Computed values

Crystal; Space group; Case; Theory; Remark; Result
Al2Ru; I4/mmm, tetragonal; r2SCAN structure; r2SCAN + Boltzmann transport with a constant mean free path; "this method missed its lab check; its Fermi surface is small, so slight doping could change this greatly; it has a gap, or nearly one, in some functional, so may be no metal"; "low-field Hall coefficient R_0 for H ∥ a at T = 295 K 325 ×10⁻¹⁰ m³/C; low-field ordinary Hall coeff. (295 K, B ∥ c, n-type negative) 71.4 ×10⁻¹⁰ m³/C; direction-averaged ordinary low-field Hall coefficient R_H at 295 K (negative for electrons) 240 ×10⁻¹⁰ m³/C"
amorphous Ta2O5 with 4.7 OH per nm²; -; "reaction O-[C5H13O2Si]* + HfCl4 → O-HfCl3* + [C5H13O2Si]Cl at a full inhibitor layer of trimethoxy(propyl)silane (bound by Si(nPr)(OMe)3 + H* → SiC5H13O2* + CH4O; 1.6 per nm²), less one molecule per cell,, 1.27 nm² cell"; optB88-vdW//r2SCAN+rVV10; "not checked against measurements; one patch of a glass that a learned potential made; the slab has a lower form"; "E_TS relative to the separated reactants 0.73 eV; ΔE‡ (from the adsorbed state) 2.48 eV; reaction energy before product desorption, relative to the separated reactants -0.95 eV; E(separated products) − E(separated reactants) 0.27 eV"
low-density amorphous structure of InGaZnO4 at 5.53 grams per cubic centimetre; -; Zn atom (bonded to 4 O at 1.89 to 2.06 Å), defect-free, quenched sample 4; HSE06 on r2SCAN geometries; "such values missed their lab check; a learned potential made the glass"; C_Q (e²qQ/h) of ⁶⁷Zn -22.3 MHz
MoO2Cl2 adsorbed on amorphous HfO2 with 6.7 F per nm²; -; coverage 0.84 per nm², intact; r2SCAN+rVV10; "not checked against measurements; one small patch, and a learned potential made the glass; the surface is metastable, as it has a lower form; at best metastable, as a reacted form is lower in r2SCAN+rVV10"; E_slab+ads − E_slab − E_ads,free -1.47 eV